First-principles data

Calculations on CaIrAl6 (P4/mmm) with SevenNet-0 (machine-learned potential) yield an E_f of -0.44 eV atom⁻¹.
With rev-vdW-DF2, we obtain for ordered SnSi₂.₅Ge₁.₅C₂ (Cm) (remark: doubtful: it includes the strain energy of another functional's geometry) an E_f of 0.36 eV atom⁻¹.
Calculations on BaPt (P63/mmc) with SCAN yield an E_f of -0.92 eV atom⁻¹.
Calculations on beta′-MoO3 (P21/c) with LDA (remark: doubtful: it includes the strain energy of another functional's geometry) yield an E_f of -2.25 eV atom⁻¹. Measurements on MoO3 (Pnma) find a formation enthalpy of -756 kJ/mol (298 K).